First-principles data

Crystal  Space group  Theory  Bulk modulus B [GPa]
Ag2MgSn  P4/mmm  r2SCAN  75
NbO4Ti  P-1  r²SCAN+U  195
LiTb5Sn3  P63/mcm  r2SCAN  62
HfCoCuAl  P-3m1  r2SCAN  141